amorphous InGaZnO4, In atom (bonded to 5 O; 2.49 Å from the defect) at an O vacancy holding two H (charge 0; as two H on metals; the missing O was bonded to 1 Ga and 3 Zn; nearest metals Zn at 1.7 Å, Zn at 1.9 Å, Zn at 2.5 Å, Ga at 3.1 Å and In at 3.4 Å)
functional: LAK on r²SCAN geometries
remark: such values missed their lab check, which had only other elements; a learned potential made the glass
quadrupole coupling C_Q of ¹¹⁵In: 245 MHz

amorphous InGaZnO_x (In/Ga/Zn molar ratio 3/1/2), In atom (bonded to 6 O at 2.18 to 2.35 Å), quenched sample no. 6, free of defects
functional: LAK on r²SCAN geometries
remark: such values missed their lab check, which had only other elements; a learned potential made the glass
quadrupole coupling C_Q of ¹¹⁵In: 183 MHz

amorphous InGaZnO_x (In/Ga/Zn molar ratio 2/3/1), In atom (bonded to 6 O; 2.75 Å from the defect) at interstitial H (charge +1; as a hydroxyl; nearest metals In at 2.7 Å, In at 2.8 Å, In at 2.9 Å, In at 2.9 Å and In at 3.0 Å)
functional: HSE06 on r²SCAN geometries
remark: such values missed their lab check, which had only other elements; a learned potential made the glass; the sign means little, as η is near 1
quadrupole coupling C_Q of ¹¹⁵In: -299 MHz

amorphous InZnO_x (In/Zn = 1/3), In atom (bonded to 6 O; 2.57 Å from the defect) at an O vacancy (charge +2; the missing O was bonded to 3 In and 1 Zn; nearest metals Zn at 1.7 Å, In at 2.6 Å, In at 2.7 Å, In at 2.8 Å and Zn at 3.2 Å)
functional: LAK on r²SCAN geometries
remark: such values missed their lab check, which had only other elements; a learned potential made the glass; includes a lasting rearrangement of the glass
quadrupole coupling C_Q of ¹¹⁵In: 209 MHz

amorphous InGaZnO_x (In/Ga/Zn molar ratio 10/1/1), In atom (bonded to 6 O; 2.83 Å from the defect) at interstitial H (charge -1; as a hydroxyl; nearest metals In at 2.6 Å, In at 2.7 Å, In at 2.7 Å, In at 2.8 Å and In at 2.9 Å)
functional: r2SCAN meta-GGA
remark: such values missed their lab check, which had only other elements; a learned potential made the glass; it may ionize in a larger cell; metals trap two of the electrons, and in HSE06 such forms are almost never as stable as charge +1
quadrupole coupling C_Q of ¹¹⁵In: -192 MHz
field-gradient asymmetry η: 0.27

amorphous In-Ga oxide (In:Ga = 1:5), In atom (bonded to 6 O; 3.96 Å from the defect) at an O vacancy (charge +2; the missing O was bonded to 2 In and 2 Ga; nearest metals Ga at 2.0 Å, In at 2.4 Å, In at 3.0 Å, Ga at 3.1 Å and In at 3.3 Å)
functional: LAK on r²SCAN geometries
remark: such values missed their lab check, which had only other elements; a learned potential made the glass; includes a lasting rearrangement of the glass
quadrupole coupling C_Q of ¹¹⁵In: 168 MHz

amorphous In2O3, In atom (with a share of the trapped electrons; neighbours O at 2.10, 2.16, 2.25 and 2.43 Å; nearest metal In at 2.86 Å; 1.75 Å from the defect) at an O vacancy (charge 0; the missing O was bonded to 3 In; nearest metals In at 1.8 Å, In at 1.8 Å, In at 2.5 Å, In at 3.4 Å and In at 3.7 Å)
functional: HSE06 on r²SCAN geometries
remark: such values missed their lab check, which had only other elements; a learned potential made the glass
quadrupole coupling C_Q of ¹¹⁵In: -266 MHz
field-gradient asymmetry η: 0.65

amorphous In-Ga-Zn oxide (In:Ga:Zn = 4:1:1), In atom (bonded to 6 O; 3.82 Å from the defect) at interstitial H (charge -1; as H on metal; nearest metals In at 1.8 Å, In at 2.1 Å, Zn at 2.2 Å, Zn at 2.8 Å and Ga at 3.0 Å)
functional: HSE06 on r²SCAN geometries
remark: such values missed their lab check, which had only other elements; a learned potential made the glass; the structure isn't a minimum in HSE06; usually not the lowest form at this charge
quadrupole coupling C_Q of ¹¹⁵In: -250 MHz